We ran TASK on O vacancy near the amorphous Al₂O₃/amorphous In₃GaZn₂O₈ interface (1.4 Å from interface 2 in a-Al₂O₃, coordinated by 3 Al) (remark: one site in one model; a nearby site is lower; a lower state of another sort isn't counted; includes a wider rearrangement of the stack; not converged with the cell's size; a lower structure may be missing; the same calculation in HSE06 missed its lab check) and found that its U_eff (q = +1) is -0.15 eV.
We ran LAK on r2SCAN geometries on an In atom (bonded to 6 O; 3.81 Å from the defect) at an O vacancy holding one H (charge +1; as H on metal; the missing O was bonded to 2 Ga and 1 Zn; nearest metals Ga at 1.7 Å, Ga at 1.9 Å, Zn at 2.3 Å, Ga at 3.6 Å and In at 3.8 Å) in amorphous InGaZnO4 of low density (4.75 g/cm³) (remark: such values missed their lab check, which had only other elements; a learned potential made the glass) and found that its ¹¹⁵In quadrupolar coupling constant C_Q is -230 MHz.
When a Si dangling bond (backed by two Si and one O) (charge +1; 1.0 Å into the Si from the interface; nearest its centre are Si at 0.0 Å, O at 1.6 Å and Si at 2.3 Å) in a stack of atomistic model 3 of SiO₂ on the (001) surface of silicon is calculated with PBEsol on HSE06 geometries (remark: atoms' shifts narrowly missed their lab check; one small model of the interface), the defect-induced initial-state Si 2p core-level shift for one atom 3.9 Å from the defect center is 0.38 eV, the defect-induced initial-state O 1s core-level shift for one atom 4.0 Å from the defect center is 0.31 eV and the defect-induced initial-state Si 2p core-level shift for one atom 4.1 Å from the defect center is 0.29 eV.
When the reaction Ru(CH2CHCHCH2)(CO)3(g) + 11 O3(g) → Ru(s) + 4 CO2(g) + 3 CO(g) + 11 O2(g) + 3 H2O(g) is calculated with CCSD(T) with measured sublimation enthalpies, the reaction enthalpy at 298 K is -39.69 eV.
We ran ωB97M-V without VV10//ωB97X-D3(BJ) on gaseous YCl2I (name: dichloroiodoyttrium) (remark: not checked against measurements) and found that its static electronic polarizability (α_xx + α_yy + α_zz)/3 is 15.1 Å3.
We ran HSE06-D3(BJ)//r2SCAN+rVV10 on the reaction BH3(g) → BH2* + H* (dissociative adsorption) at the two atoms of one dimer (bare Si and bare Si) on hydrogen-passivated (2×1) reconstruction of the silicon (001) surface, outside the reaction site (lateral cell area of 2.36 nm²) (remark: r2SCAN+rVV10 missed its lab check on barriers; a higher saddle may lie on the way; the saddle covers only a later part of the step) and found that its energy barrier measured from the start of the path is 0.06 eV, its ΔE_TS with reactants at infinite separation as reference is -2.21 eV and its energy barrier of the reverse step is 0.04 eV.
We ran r2SCAN ΔSCF on r2SCAN+rVV10 geometries on a surface Al atom (bonded to 5 O; 1.2 Å below the adsorbate-free surface's top heavy atom) beside reacted SiI4 (split into I3Si (on Al and O) and I (on Al)) on pristine (0001) facet of α-phase Al₂O₃ (0.73 nm⁻² coverage) (remark: its lab check passed, but had no case like this; its calibration, in a metal, may not carry over; other products may be lower) and found that its Al 2p3/2 core-level binding energy (CLBE, from the surface's pre-adsorption vacuum level, aligned to one measured peak) is 78.51 eV.
We ran transition-state theory on PBEsol on a single Ru adatom on one layer of pseudomorphic Ag on Pt(111) (remark: not checked against measurements; the added element's arrangement is assumed; only a scale, as the barrier is under 3 kT) and found that its hopping rate per path in the easiest direction at 25 °C is 1.8e+11 s⁻¹, its hopping rate per path in the easiest direction at 100 °C is 2.9e+11 s⁻¹, its hopping rate per path in the easiest direction at 250 °C is 5e+11 s⁻¹ and its hopping rate per path in the easiest direction at 400 °C is 6.7e+11 s⁻¹.
When gaseous CoHCp(OH)(CO) is calculated with ωB97X-D3(BJ), the total dipole moment is 3.26 D.
When Al(NMe2)3 adsorbed on bare cubic TaN(100), distorted (adsorbed without dissociation, 0.65/nm²) is calculated with r2SCAN+rVV10 (remark: this method missed its lab check; the thin slab distorts; counts from the monomer, though the vapour can be largely dimers; the surface is metastable, as it has a lower form), the adsorbate binding energy E_b (more negative = stronger binding) is -4.11 eV.
When Al(111) with one top-layer Al atom replaced by B (B moves off-site on relaxation) is calculated with r2SCAN+rVV10 on rescaled rev-vdW-DF2 geometries (remark: the same calculation in rev-vdW-DF2 missed its lab check on pure metals), the ΔE_sub (B from BH₃(g) − 3/2 H₂(g), Al to Al(s)) is 0.80 eV and the ΔE_seg (this site minus the equivalent site at 4.7 Å depth) is -0.24 eV.
We ran PBE0-D3(BJ)/SMD//B3LYP-D4 on the aqueous cleavage of the Si-O bond of Si(OH)2-O in the ring Si(OH)2O(SiH2O)3 (a cluster model of SiO2) by HF (1 M etchant, 3 more waters treated explicitly, associative channel) (remark: this method missed its lab check) and found that its Gibbs free energy barrier at 25 °C (largest rise from the reactants or any preceding minimum) is 58.0 kJ/mol and its log10 of the Eyring rate constant per bond (s⁻¹) at 25 °C and 1 M etchant is 2.6.
We ran PBEsol (partly with r2SCAN force constants) + T-matrix and Boltzmann transport on the point defect P(B) in cubic boron monoarsenide (charge-neutral) (remark: the same calculation in r2SCAN missed its lab check; rough, as its electronic state depends on the k-points; the force constants are rough) and found that its defect density threshold for 10% suppression of κ_ph at T = 300 K is 5e+17 cm^-3 and its defect density threshold for 50% suppression of κ_ph at T = 300 K is 5.1e+18 cm^-3.
When tetragonal (P42/nmc) Hf₀.₅Zr₀.₅O₂:La with La at a cation-site fraction of 6.25% and compensating V_O at an O-site fraction of 1.56% (fully relaxed, single Hf₁₅Zr₁₅La₂O₆₃ SQS) is calculated with r2SCAN+rVV10 (remark: this method missed its lab check; the tetragonal cell is distorted, and is tetragonal only on average; the atoms moved further after the cell was relaxed, which leaves some stress), the mean static dielectric constant at fixed strain is 47.2, the lowest principal low-frequency permittivity at constant strain, electronic plus ionic is 23.8, the intermediate principal value of the clamped static dielectric tensor is 41.6 and the largest principal low-frequency dielectric constant, clamped (fixed strain) is 76.1.
We ran HSE06-D3(BJ)//r2SCAN+rVV10 on the reaction O-SiMe3* + GaMe3 → O-GaMe2* + SiMe4 (inhibitor's displacement; following O-H* + SiMe3(NMe2) → O-SiMe3* + HNMe2; the grafted Si is bonded to one O of the surface) on α-cristobalite SiO₂(101) with 4.9 single Si-OH groups per nm² (lateral cell area of 1.63 nm²) (remark: not checked against measurements) and found that its reactant adsorption energy (negative if bound) is -0.89 eV, its E(separated products) − E(separated reactants) is 0.08 eV, its reaction energy for the lowest-energy site found, between separated reactants and separated products is -0.07 eV, its reaction energy from separated reactants to adsorbed products, before desorption is -0.43 eV and its desorption energy of the gaseous product is 0.51 eV.
We ran HSE06 on the point defect Co(B) in zinc-blende boron nitride (lowest-energy structure taken separately for each charge) (remark: the spin is unsure; not checked against measurements) and found that its formation energy relative to the unstrained crystal at -1.5% hydrostatic volume strain, defect charge 0 is 323 meV, its formation energy relative to the unstrained crystal at +1.5% hydrostatic volume strain, defect charge 0 is -315 meV, its formation energy shift for q = 0 under -2% in-plane biaxial strain on (001), energetically preferred orientation is 571 meV, its formation energy shift for q = 0 under +2% in-plane biaxial strain on (001), energetically preferred orientation is -836 meV, its ΔE_form (-1% strain, uniaxial stress ∥ [110], q = 0, most stable orientation) is 111 meV and its ΔE_form (+1% strain, uniaxial stress ∥ [110], q = 0, most stable orientation) is -215 meV.
We ran PBE0-D3(BJ)/SMD//B3LYP-D4 on the aqueous cleavage of the B-O bond of [B(OH)2F-OSiH3]⁻ (a cluster model of borosilicate glass) by acid hydrolysis with H3O⁺ (3 further explicit waters, etchant at 1 mol/L, dissociative path) (remark: this method missed its lab check) and found that its Gibbs energy change ΔG for forming the prereaction complex from the separated reactants at 25 °C is -14.2 kJ/mol, its Gibbs energy of the first transition state relative to the separated reactants (B-O breaks, 25 °C) is 21.4 kJ/mol, its free energy of the bond-cleaved intermediate (no replacement group bound) with respect to the isolated reactants at 25 °C is -5.4 kJ/mol, its ΔG of TS2 vs. separated reactants (B–O formation, 25 °C) is 20.0 kJ/mol and its Gibbs free energy of the product complex relative to the separated reactants at 25 °C is -1.8 kJ/mol.
We ran r2SCAN+rVV10 on tetragonal (P42/nmc) HfO₂:Y with Y at a cation-site fraction of 6.25% and compensating V_O at an O-site fraction of 1.56% (in-plane cell vectors of the polar phase's (001) plane scaled by -3% biaxial strain, own orientation of lowest energy, one special quasi-random Hf₃₀Y₂O₆₃ cell) (remark: this method missed its lab check) and found that its mean static dielectric constant at fixed strain is 39.0, its total (electronic + ionic) out-of-plane dielectric constant at fixed strain, with the fourfold axis normal to the film is 18.7, its lowest principal low-frequency permittivity at constant strain, electronic plus ionic is 18.7, its intermediate principal value of the clamped static dielectric tensor is 47.5 and its largest principal low-frequency dielectric constant, clamped (fixed strain) is 50.8.
When gaseous AlCl3(PMe3)⁺ (doublet, cation of: trichloro(trimethylphosphine)aluminium) is calculated with ωB97X-D3(BJ), the zero-point energy is 3.244 eV.
When a single Fe atom adsorbed on graphene is calculated with rev-vdW-DF2 (remark: the same calculation in r2SCAN+rVV10 missed its lab check on barriers; assumes that the spin changes freely along the path; functionals disagree on its spin), the hopping barrier along the easiest diffusion direction is 0.411 eV.
When a single Rh adatom at an A step (with a square microfacet), with Co in every second site of its edge, of Rh(111) is calculated with r2SCAN+rVV10 (remark: this method missed its lab check on metal adatoms; the added element's arrangement is assumed), the adatom adsorption energy at the lower step edge, referenced to the isolated atom (negative if bound) is -5.441 eV.
When gaseous Ta(SH)⁺ (quartet, cation of: (sulfanyl)tantalum) is calculated with r2SCAN-D4//ωB97X-D3(BJ) (remark: the doublet is spin-contaminated, so the true gap may differ much), the ΔE_elec (doublet − quartet) is 0.31 eV.
When the gas-phase reaction Hf(N(CH3)2)3Cp + cyclo[CH2SiH2CH2SiH2] → Hf(CH2SiH2CH2SiH2N(CH3)2)(N(CH3)2)2Cp (second reactant: a molecular model of a carbosilane ring of two Si; surface modeled: a low-k organosilicate) is calculated with PBE0-D3(BJ)//ωB97X-D3(BJ) (remark: not checked against measurements; another of the model's groups binds in the highest saddle, which may lie too low), the enthalpy of the singlet transition state relative to the separated reactants at 298 K is 46.3 kJ/mol.
We ran PBEsol on Ta_6/m-HfO₂(1̄11) (clean surface) (non-reacted adsorption configuration) (remark: the same calculation in r2SCAN+rVV10 missed its lab check; the flat form isn't level) and found that its energy of the heaped or upright form less the flat-lying form is -1.58 eV.